{"compound": "trimethyl(pyrrolidino)silane adsorbed on TiN(111), with a full layer of O in the places of the next N, and H on one O in three", "system": "coverage 1.08 per nm², intact", "method": "r2SCAN+rVV10", "remark": "an idealized termination; at best metastable, as a reacted form is lower in r2SCAN+rVV10", "surface deformation energy [eV]": 0.01, "adsorbate distortion energy [eV]": 0.01, "interaction energy of the deformed adsorbate and surface [eV]": -0.76, "non-local van der Waals contribution to the adsorption energy [eV]": -0.49}
{"compound": "trimethyl(pyrrolidino)silane adsorbed on bare β-Mo2N(001)", "system": "intact molecule, surface coverage 0.69 nm^-2", "method": "r2SCAN+rVV10", "remark": "the surface is metastable, as it has a lower form", "surface deformation energy [eV]": 0.16, "adsorbate distortion energy [eV]": 0.39, "interaction energy of the deformed adsorbate and surface [eV]": -2.19, "non-local van der Waals contribution to the adsorption energy [eV]": -0.86}
{"compound": "MgCp2 adsorbed on Si(111), with one CH3 on each top Si atom", "system": "coverage 0.87 per nm², intact", "method": "r2SCAN+rVV10", "surface deformation energy [eV]": 0.00, "adsorbate distortion energy [eV]": 0.00, "interaction energy of the deformed adsorbate and surface [eV]": -0.37, "non-local van der Waals contribution to the adsorption energy [eV]": -0.30}
{"compound": "Si(nPr)Cl3 adsorbed on hydroxylated α-Al2O3(0001), with 15.3 bridging OH per nm²", "system": "intact molecule, surface coverage 0.73 nm^-2", "method": "r2SCAN+rVV10", "surface deformation energy [eV]": 0.03, "adsorbate distortion energy [eV]": 0.02, "interaction energy of the deformed adsorbate and surface [eV]": -0.74, "non-local van der Waals contribution to the adsorption energy [eV]": -0.42}
{"compound": "NiCp2 adsorbed on α-cristobalite SiO2(101) with 4.9 single silanols per nm²", "system": "intact molecule, surface coverage 0.61 nm^-2", "method": "r2SCAN+rVV10", "surface deformation energy [eV]": 0.18, "adsorbate distortion energy [eV]": 0.01, "interaction energy of the deformed adsorbate and surface [eV]": -0.89, "non-local van der Waals contribution to the adsorption energy [eV]": -0.37}
{"compound": "AlMe2(OiPr) adsorbed on bare Co(0001)", "system": "intact molecule, surface coverage 0.68 nm^-2", "method": "r2SCAN+rVV10", "remark": "at best metastable, as a reacted form is lower in r2SCAN+rVV10", "surface deformation energy [eV]": 0.22, "adsorbate distortion energy [eV]": 0.87, "interaction energy of the deformed adsorbate and surface [eV]": -2.95, "non-local van der Waals contribution to the adsorption energy [eV]": -0.70}
{"compound": "SiH4 on hydroxyl-covered rutile SnO2 (110) with μ1-OH and bridging OH densities of 4.7 and 4.7 nm⁻², respectively", "system": "intact molecule, surface coverage 0.78 nm^-2", "method": "r2SCAN+rVV10", "surface deformation energy [eV]": 0.00, "adsorbate distortion energy [eV]": 0.00, "interaction energy of the deformed adsorbate and surface [eV]": -0.25, "non-local van der Waals contribution to the adsorption energy [eV]": -0.16, "change in zero-point energy upon adsorption [eV]": 0.04, "highest harmonic ν̃ of the adsorbate [1/cm]": 2244}
{"compound": "SiBr4 adsorbed on the bare (0001) facet of Ru", "system": "intact molecule, surface coverage 0.99 nm^-2", "method": "r2SCAN+rVV10", "remark": "at best metastable, as a reacted form is lower in r2SCAN+rVV10", "surface deformation energy [eV]": 0.10, "adsorbate distortion energy [eV]": 0.22, "interaction energy of the deformed adsorbate and surface [eV]": -1.68, "non-local van der Waals contribution to the adsorption energy [eV]": -0.73, "change in zero-point energy upon adsorption [eV]": -0.01, "highest harmonic ν̃ of the adsorbate [1/cm]": 454}
{"compound": "HfCp(NMe2)3 adsorbed on 4H-SiC(0001), with one H on each top Si atom", "system": "intact molecule, surface coverage 1.02 nm^-2", "method": "r2SCAN+rVV10", "surface deformation energy [eV]": 0.00, "adsorbate distortion energy [eV]": 0.03, "interaction energy of the deformed adsorbate and surface [eV]": -0.58, "non-local van der Waals contribution to the adsorption energy [eV]": -0.56}
{"compound": "HNEt2 adsorbed on β-Si3N4(0001) with 6.0 NH2 and 6.0 NH per nm²", "system": "intact molecule, surface coverage 0.67 nm^-2", "method": "r2SCAN+rVV10", "surface deformation energy [eV]": 0.01, "adsorbate distortion energy [eV]": 0.01, "interaction energy of the deformed adsorbate and surface [eV]": -0.51, "non-local van der Waals contribution to the adsorption energy [eV]": -0.26}
{"compound": "HCOOH adsorbed on AlN(0001), with NH2 on three in four of the top Al atoms and NH3 on the rest", "system": "coverage 1.00 per nm², intact", "method": "r2SCAN+rVV10", "remark": "the slab has an unscreened polarization field; at best metastable, as a reacted form is lower in r2SCAN+rVV10", "surface deformation energy [eV]": 0.16, "adsorbate distortion energy [eV]": 0.14, "interaction energy of the deformed adsorbate and surface [eV]": -0.94, "non-local van der Waals contribution to the adsorption energy [eV]": -0.16, "change in zero-point energy upon adsorption [eV]": 0.01, "highest harmonic ν̃ of the adsorbate [1/cm]": 2990}
{"compound": "SiH3(NMe2) adsorbed on fluorinated wurtzite ZnO(10-10), with 11.9 F per nm²", "system": "intact molecule, surface coverage 0.75 nm^-2", "method": "r2SCAN+rVV10", "remark": "the surface is metastable, as it has a lower form; at best metastable, as a reacted form is lower in r2SCAN+rVV10; a bond of the surface opens", "surface deformation energy [eV]": 0.70, "adsorbate distortion energy [eV]": 0.18, "interaction energy of the deformed adsorbate and surface [eV]": -2.22, "non-local van der Waals contribution to the adsorption energy [eV]": -0.26}
{"compound": "SiH3(NMe2) adsorbed on bare bixbyite Y2O3(111)", "system": "intact molecule, surface coverage 0.52 nm^-2", "method": "r2SCAN+rVV10", "surface deformation energy [eV]": 0.83, "adsorbate distortion energy [eV]": 2.09, "interaction energy of the deformed adsorbate and surface [eV]": -4.72, "non-local van der Waals contribution to the adsorption energy [eV]": -0.44}
{"compound": "HNMe2 adsorbed on fluorinated monoclinic HfO2(-111), with 18.3 F per nm²", "system": "intact molecule, surface coverage 0.76 nm^-2", "method": "r2SCAN+rVV10", "remark": "the surface is metastable, as it has a lower form; a bond of the surface opens", "surface deformation energy [eV]": 0.74, "adsorbate distortion energy [eV]": 0.08, "interaction energy of the deformed adsorbate and surface [eV]": -2.25, "non-local van der Waals contribution to the adsorption energy [eV]": -0.37}
{"compound": "CF2 adsorbed on the bare (111) facet of Rh", "system": "intact molecule, surface coverage 1.01 nm^-2", "method": "r2SCAN+rVV10", "surface deformation energy [eV]": 0.16, "adsorbate distortion energy [eV]": 0.11, "interaction energy of the deformed adsorbate and surface [eV]": -3.28, "non-local van der Waals contribution to the adsorption energy [eV]": -0.24, "change in zero-point energy upon adsorption [eV]": 0.06, "highest harmonic ν̃ of the adsorbate [1/cm]": 1028}
{"compound": "TiCl4 on Si0.5Ge0.5(100)-(2×1):H, one H on every dimer atom", "system": "intact molecule, surface coverage 0.82 nm^-2", "method": "r2SCAN+rVV10", "remark": "one random arrangement of the alloy", "surface deformation energy [eV]": 0.02, "adsorbate distortion energy [eV]": 0.01, "interaction energy of the deformed adsorbate and surface [eV]": -0.43, "non-local van der Waals contribution to the adsorption energy [eV]": -0.35, "change in zero-point energy upon adsorption [eV]": 0.01, "highest harmonic ν̃ of the adsorbate [1/cm]": 492}